Calculated properties

1. TiSi2 thermal ALD using Ti(CH3)Cl3 as the first precursor and SiH3N(CH3)2 as the second, on the Si/Ti-terminated C54-TiSi2(131) substrate (a < b < c), doses: 10 Pa for 2 s then 100 Pa for 10 s, with 5 s purges: a mean-field microkinetic model on optB88-vdW//rev-vdW-DF2 (worse than guessing on published processes) (remark: this model missed its lab check; growth from the precursor alone may be false; the model has no sink for the precursor's carbon, so any that stays limits growth; saturation is unsure, as dense layers rebuild the surface; no growth of TiSi2, with solid C favoured; that may be false, as this functional puts deposition too far uphill) net per-cycle Si growth at 200 °C 0.00 atoms/nm², net per-cycle Ti growth at 200 °C 0.00 atoms/nm², net per-cycle Si growth at 300 °C 0.00 atoms/nm², net per-cycle Ti growth at 300 °C 0.00 atoms/nm², net per-cycle Si growth at 400 °C 0.00 atoms/nm², net per-cycle Ti growth at 400 °C 0.00 atoms/nm²
2. thermal ALD of TaSi2 on Si-terminated TaSi2(10-12) from TaH3Cp2, then SiH4, then H2, doses: 10 Pa for 2 s then 100 Pa for 10 s then 100 Pa for 10 s, with 5 s purges: a mean-field microkinetic model on r2SCAN+rVV10//rev-vdW-DF2 (worse than guessing on published processes) (remark: this model missed its lab check; the model has no sink for the precursor's carbon, so any that stays limits growth; saturation is unsure, as dense layers rebuild the surface; no growth of TaSi2, with solid SiC favoured; that may be false, as this functional puts deposition too far uphill) net per-cycle Si growth at 100 °C 0.00 atoms/nm², net per-cycle Ta growth at 100 °C 0.00 atoms/nm², net per-cycle Si growth at 200 °C 0.00 atoms/nm², net per-cycle Ta growth at 200 °C 0.00 atoms/nm², net per-cycle Si growth at 300 °C 0.00 atoms/nm², net per-cycle Ta growth at 300 °C 0.00 atoms/nm²
3. thermal ALD of ZrSi2 on Si-terminated ZrSi2(021) (axes c < a < b) from ZrBr4, then SiH4, doses: 10 Pa for 2 s then 100 Pa for 10 s, with 5 s purges: a mean-field microkinetic model on rev-vdW-DF2 (worse than guessing on published processes) (remark: this model missed its lab check; some by-products' volatility is assumed; no growth of ZrSi2; that may be false, as this functional puts deposition too far uphill) net per-cycle Si growth at 100 °C 0.00 atoms/nm², net per-cycle Zr growth at 100 °C 0.00 atoms/nm², net per-cycle Si growth at 200 °C 0.011 atoms/nm², net per-cycle Zr growth at 200 °C 0.0053 atoms/nm², net per-cycle Si growth at 300 °C 0.16 atoms/nm², net per-cycle Zr growth at 300 °C 0.079 atoms/nm²
4. thermal ALD, film: Ti5Si3, starting surface: Ti5Si3(0001), mixed Si/Ti termination, pulse sequence: Ti(C6H6)2, SiH2I2, doses: 10 Pa for 2 s then 100 Pa for 10 s, with 5 s purges: a mean-field microkinetic model on optB88-vdW//rev-vdW-DF2 (worse than guessing on published processes) (remark: this model missed its lab check; growth from the precursor alone may be false; the model has no sink for the precursor's carbon, so any that stays limits growth; etching; that may be false, as this functional puts deposition too far uphill; etching may be this functional's error) net per-cycle Si growth at 300 °C -0.70 atoms/nm², net per-cycle Ti growth at 300 °C -1.2 atoms/nm²